According to r2SCAN, EuMgF4 (space group Cmcm) has a distance to the next valence band of its spin of 0.00 eV.